{"formula": "InTiWN2", "sg": "Amm2", "xc": "DFT-r2SCAN", "formation energy [eV/atom]": -0.91}
{"formula": "SrTiNb2N5", "sg": "No. 71", "xc": "DFT-r2SCAN", "formation energy [eV/atom]": -1.36}
{"formula": "GaAl3Te6", "sg": "No. 12", "case": "without spin polarization", "xc": "r2SCAN+rVV10", "formation energy [eV/atom]": -0.45}
{"formula": "Pt3C", "sg": "No. 2", "xc": "DFT-r2SCAN", "formation energy [eV/atom]": 0.07}
{"formula": "Al4Mo6O15", "sg": "R-3c", "xc": "r2SCAN+U", "formation energy [eV/atom]": -2.49}
{"formula": "SrLaFe4Si4", "sg": "No. 123", "xc": "DFT-r2SCAN", "formation energy [eV/atom]": -0.36}
{"formula": "Ba4PbC3", "sg": "No. 12", "xc": "DFT-r2SCAN", "formation energy [eV/atom]": -0.35}
{"formula": "Pd12GeSi5", "sg": "No. 189", "xc": "DFT-PBEsol", "formation energy [eV/atom]": -0.74}
{"formula": "Zn4SnO5", "sg": "No. 45", "xc": "r2SCAN+rVV10", "formation energy [eV/atom]": -1.61}
{"formula": "MgSn5N4", "sg": "No. 166", "xc": "r2SCAN+rVV10", "formation energy [eV/atom]": -0.09}
{"formula": "NaSr5Ti4V2N12", "sg": "No. 99", "xc": "DFT-r2SCAN", "formation energy [eV/atom]": -1.43}
{"formula": "hexagonal MnNiGa", "sg": "No. 194", "xc": "DFT-r2SCAN", "formation energy [eV/atom]": -0.37}
{"formula": "Fe3PdSb4", "sg": "No. 194", "xc": "DFT-PBEsol", "formation energy [eV/atom]": -0.13}
{"formula": "TbTiVN4", "sg": "No. 33", "xc": "r2SCAN+rVV10", "formation energy [eV/atom]": -1.59}
{"formula": "Nb2SiO5", "sg": "C2/m", "xc": "r2SCAN+rVV10", "formation energy [eV/atom]": -2.75}
{"formula": "MnCoAl", "sg": "Imma", "xc": "DFT-r2SCAN", "formation energy [eV/atom]": -0.24}